[MACE-MPA-0 (machine-learned potential)] Ni2SnBi in P-3m1, trigonal, 2 + 2 superlattice: V/N = 18.7 A^3/atom
[DFT-PBEsol] CuGaSeS in I212121, 3 + 3 superlattice (remark: doubtful: the gap is so narrow that the bands may be inverted): CBM effective mass = 0.05 m_0
[PET-MAD-S 1.6 (machine-learned potential)] In2Al2AsP2Sb in Pm, monoclinic: V/N = 25.8 A^3/atom
[DFT (LDA)] HfSnCl8 in P-1, triclinic, 2 + 2 superlattice (remark: doubtful: it includes the strain energy of another functional's geometry): ΔH_f = -1.56 eV/atom
[DFT-PBEsol] Ge2NbSiC2Sn2 in P3m1, 2 + 2 superlattice: DOS within ~0.4 eV of E_F = 0.478 states/eV per atom
[DFT-PBE] TaNbO4F2 in Pmmm, 3 + 3 superlattice: V/N = 15.5 A^3/atom
[DFT-PBE] ZrTiN2 in P-6m2, hexagonal, 3 + 3 superlattice: density = 6.361 g cm⁻³, average nearest-neighbor distance = 2.212 Å, cell length a = 3.076 Å, lattice constant c = 15.97 Å, mean bond length at the Zr site for 6-fold coordination = 2.260 Å, mean bond length at the Ti site for 6-fold coordination = 2.180 Å
[DFT-PBE] MnSO4 in Cmcm, orthorhombic: ΔH_f = -1.43 eV/atom; vs expt.: formation enthalpy = -254.6 kcal/mol, or -1.8401 eV/atom (298 K, evaluated from literature data)
[PBE+D3(BJ)] SnZnTe2, sheet, two layers, parallel, Te over Zn (remark: doubtful): valence band maximum below the vacuum level = 5.61 eV
[PBE+D3(BJ)] AuAgInSn in Pmm2, orthorhombic, 1 + 1 superlattice (remark: doubtful: it includes the strain energy of another functional's geometry): ΔH_f = -0.06 eV/atom
[PET-OMAD-S (machine-learned potential)] CaZrIr4 in Pmma, orthorhombic, 2 + 2 superlattice: ΔH_f = -0.55 eV/atom
[DFT-PBEsol] TiCrNi2Sb2 in R3m, rhombohedral: net magnetization = 0.65 Bohr magnetons per atom
[PET-OMAD-S (machine-learned potential)] Ta2Nb2C2TeS in Pmn21, 2 + 2 superlattice: V/N = 14.6 A^3/atom
[LAK] HfTiTaNbN4 in P2/m, monoclinic, 1 + 1 superlattice: DOS within ~0.4 eV of E_F = 0.385 states/eV per atom
[PET-OMat-S (machine-learned potential)] Pd4SnPbGe2 in P21, monoclinic, 2 + 2 superlattice: V/N = 18.7 A^3/atom
[DFT-PBE] NbSF2 in P4/mmm, tetragonal (remark: doubtful: it includes the strain energy of another functional's geometry): ΔH_f = -2.05 eV/atom
[DFT-r2SCAN] Sr2N in R-3m, rhombohedral: ΔH_f = -0.71 eV/atom
[PET-OMat-S (machine-learned potential)] AlGaPSb in Pm, monoclinic, 1 + 1 superlattice: V/N = 25.3 A^3/atom
[PBE+D3(BJ)] Bi2Te3, 2D form, two layers, parallel, Te over a deeper Te: electron affinity χ = 4.39 eV
[rev-vdW-DF2] PbBi2Te4, sheet, two layers, parallel, Te over Te: computed direct gap E_g,dir = 0.973 eV
[MACE-MPA-0+D3(BJ) (machine-learned potential)] BaSrZr2O6 in P4/mmm, tetragonal: ΔH_f = -3.45 eV/atom
[PBE+D3(BJ)] InGaSTe, 2D form, two layers, turned 180°, S over Ga (remark: doubtful): valence band maximum below the vacuum level = 4.72 eV
[DFT-PBEsol] CuNiInSb in Pm, 1 + 1 superlattice: ΔH_f = 0.01 eV/atom
[DFT-PBE] CsK3Cd4Sb4 in P2/m, monoclinic: density = 4.355 g cm⁻³, average nearest-neighbor distance = 3.163 Å, unit cell dimension b = 4.879 Å, lattice constant c = 10.94 Å, β (conventional cell) = 90.44 degrees, mean bond length at the Cd site for 3-fold coordination = 2.826 Å